Simulation summary

crystal, symmetry, case, method, bulk elastic modulus [GPa]
CrHf2Pd, Fm-3m, -, r2SCAN meta-GGA, 165
C18H10I2N2, P21/c, -, rVV10, 15
SnAuBa, P63/mmc, -, PET-OMat-S (machine-learned potential), 39
Rh2MnTa, P4/mmm, -, DFT (PBEsol), 225
InGa3AsBi3, Amm2, with the lattice vectors of InGa3AsSb3, DFT (PBEsol), 63
Ni2PtCo, P4/mmm, -, EAM (force field), 204
CsPH, C2/m, -, PET-MAD-S 1.6 (machine-learned potential), 11
Rh2Pd3PtFe2, Pmmm, -, PET-OMat-S (machine-learned potential), 147
Fe2ScYCGe2, Cm, -, PET-OMat-S (machine-learned potential), 118
Cd2BeSSe2, Imm2, -, DFT (PBEsol), 63
RuHfGe, Ima2, -, PET-OMat-S (machine-learned potential), 182
IrCoGe2, P21, -, MACE-MPA-0 (machine-learned potential), 124
CaRbCsH4, Cmcm, -, DFT (PBEsol), 18
AlCuNiTi, P-3m1, -, DFT (PBEsol), 156
NbSi4C5, R3m, -, MACE-MPA-0 (machine-learned potential), 180
Zr3CP, Cmcm, -, DFT (PBEsol), 171
FeRhCo2, P4/mmm, -, PET-OMat-S (machine-learned potential), 121
CuTa2CS2, P3m1, -, HSE06 hybrid DFT, 163
LiYbAu2P2, P-3m1, -, r2SCAN meta-GGA, 62
GaIrNbLi, F-43m, -, vdW-DF-C09, 187
Mo2NbZrSi2, Pmn21, -, PET-MAD-S 1.6 (machine-learned potential), 169
Ti2TaBa3O9, P-3m1, -, MACE-MPA-0 (machine-learned potential), 156
CoCr5, Cmmm, -, PET-OMat-S (machine-learned potential), 194
Cu2Ag2EuBaGe4, C222, -, r2SCAN meta-GGA, 74
Bi2SnCaO8, Cmmm, -, SevenNet-l3i5+D3(BJ) (machine-learned potential), 122
Rb2ZnSnTe4, I-42m, -, PET-OMAD-S+D3(BJ) (machine-learned potential), 24
Mg2Cd5STe6, Cm, -, PET-OMat-S+D3(BJ) (machine-learned potential), 41
Cd2SiGeP3Bi, P1, -, PET-MAD-S 1.6+D3(BJ) (machine-learned potential), 64
Mo3Ta2, I4/mmm, -, DFT (PBEsol), 254
Ga2Ag3Ni3, Pmmm, -, MACE-MPA-0 (machine-learned potential), 120
CoPt3, Cmmm, -, PET-OMat-S (machine-learned potential), 217
Zn7MgS4Se4, P3m1, -, PET-OMat-S (machine-learned potential), 60